{"formula": "MgYPd", "case": "(001) slab, slab thickness of about 13 Å, surface indexed in the ordered cell", "xc": "HSE06", "average DOS within approximately ±0.2 eV of the Fermi level [states/eV per atom]": 0.624}
{"formula": "AlNbO4", "sg": "F-43m", "case": "neutral aluminum antisite on the niobium site, supercell of 24 atoms", "xc": "r²SCAN", "mean radial shift ⟨Δr⟩ of the defect's first neighbours (negative if inward) [Å]": -0.085, "maximum change in position of a host atom [Å]": 0.085}
{"formula": "ordered Hf0.2Ti0.8Te2", "sg": "P-3m1", "case": "neutral tellurium vacancy defect (site 5 of 5), 45-atom cell, μ_i = μ_i(pure element)", "xc": "rVV10", "ΔE_f [eV]": 2.0}
{"formula": "MgCd3STe3", "sg": "R3m", "case": "(11-20) surface, 11.2 Å film", "xc": "PBEsol", "ionization energy [eV]": 5.5}